Q: What does DFT-HSE06 give for AlN (space group F-43m, No. 216)?
A: The unit-cell edge length a is 4.365 Å, the density ρ is 3.273 g/cc, the average distance from each atom to its closest neighbor is 1.890 Å and the average distance between Al and its 4 nearest neighbours is 1.890 Å.
Experiment gives it a = 4.38 Å (zincblende, metastable polytype). Experiment gives AlN (point group 6mm, P63mc) a density of 3.26 g/cm³.

Task: estimate the DFT-r2SCAN result for Cu2HgSnS4 (space group Fmm2, No. 42).
Answer: unit-cell edge length a 7.906 Å, lattice parameter b 7.914 Å, unit-cell edge length c 10.92 Å, density ρ 5.588 g/cc, average distance from each atom to its closest neighbor 2.358 Å and average distance between Sn and its 4 nearest neighbours 2.442 Å
When Cu2HgSnS4 (tetragonal, I-42m) is measured, the density is 5.56 g/cm³ (experimental density).

Q: What does DFT-r2SCAN give for the Ta(Cu) defect in L12-ordered Au3Cu (1 in 8)?
A: The unit-cell edge length a is 4.028 Å, the average distance from the impurity site to the 12 nearest atoms is 2.855 Å and the change in cell volume per atom is 1.202 %.

Q: What does DFT-r2SCAN give for the Mn(Ir) defect in IrB (space group Cmcm, No. 63) (1 in 16)?
A: The unit-cell edge length a is 3.983 Å, the lattice parameter b is 5.828 Å, the unit-cell edge length c is 3.894 Å, the average distance from the impurity site to the 5 nearest atoms is 2.027 Å and the change in cell volume per atom is -1.719 %.

Task: estimate the DFT-r2SCAN result for Cd2SeTe (space group Pmc21, No. 26).
Answer: unit-cell edge length a 4.491 Å, lattice parameter b 7.755 Å and unit-cell edge length c 7.337 Å

Task: estimate the DFT-r2SCAN result for the Zr(Ca) defect in Ca2Mg3Ir (space group P63/mmc, No. 194) (1 in 12).
Answer: unit-cell edge length a 5.933 Å, unit-cell edge length c 9.217 Å, average distance from the impurity site to the 16 nearest atoms 3.332 Å and change in cell volume per atom 0.642 %

Task: estimate the DFT-r2SCAN result for Be2Zn5S4Se3 (space group R3m, No. 160).
Answer: unit-cell edge length a 3.793 Å and unit-cell edge length c 65.33 Å

Task: estimate the DFT-r2SCAN result for HfCo4As2 (space group P42/mnm).
Answer: unit-cell edge length a 7.014 Å and unit-cell edge length c 3.768 Å

Task: estimate the DFT-r2SCAN result for As substituting for Se (next to 4 Zn) in CdZn3Se2Te2 (space group Pmm2) (1 in 8).
Answer: unit-cell edge length a 4.208 Å, lattice parameter b 4.248 Å, unit-cell edge length c 12.08 Å, average distance from the impurity site to the 4 nearest atoms 2.411 Å and change in cell volume per atom -0.244 %

Q: What does DFT-HSE06 give for the Ti(Lu) defect in perovskite LaLuO3 (1 in 8)?
A: The unit-cell edge length a is 5.976 Å, the lattice parameter b is 8.332 Å, the unit-cell edge length c is 5.784 Å, the average distance from the impurity site to the 6 nearest atoms is 2.102 Å and the change in cell volume per atom is -1.851 %.

Task: estimate the DFT-r2SCAN result for the Sn(Sb) defect (site 7 of 8) in In3AlSb4 (space group Cm, No. 8) (1 in 16).
Answer: unit-cell edge length a 30.03 Å, lattice parameter b 4.529 Å, unit-cell edge length c 7.942 Å, average distance from the impurity site to the 4 nearest atoms 2.781 Å and change in cell volume per atom -0.069 %

Task: estimate the DFT-r2SCAN result for t-LaNbO4.
Answer: unit-cell edge length a 5.406 Å and unit-cell edge length c 11.62 Å

Q: What does DFT-r2SCAN give for W substituting for Mo in TaVMoRu (space group P4mm) (1 in 8)?
A: The unit-cell edge length a is 3.110 Å, the unit-cell edge length c is 6.231 Å, the average distance from the impurity site to the 14 nearest atoms is 2.873 Å and the change in cell volume per atom is 0.077 %.

Q: What does DFT-r2SCAN give for the Ag(Mg) defect (site 1 of 2) in β-MgMoO4 (space group C2/m, No. 12) (1 in 4)?
A: The unit-cell edge length a is 10.24 Å, the lattice parameter b is 9.602 Å, the unit-cell edge length c is 7.043 Å, the average distance from the impurity site to the 6 nearest atoms is 2.235 Å and the change in cell volume per atom is 3.757 %.

Q: What does DFT-r2SCAN give for the Cl(B) defect in HfFe5B2 (space group Immm, No. 71) (12.5% Cl)?
A: The unit-cell edge length a is 3.219 Å, the lattice parameter b is 6.655 Å, the unit-cell edge length c is 8.510 Å, the average distance from the impurity site to the 7 nearest atoms is 2.366 Å and the change in cell volume per atom is 3.216 %.

Task: estimate the r2SCAN+rVV10 result for PtSnWS6 (space group C2, No. 5).
Answer: unit-cell edge length a 6.271 Å, lattice parameter b 10.86 Å, unit-cell edge length c 5.622 Å, density ρ 5.984 g/cc, average distance from each atom to its closest neighbor 2.429 Å and average distance between W and its 6 nearest neighbours 2.405 Å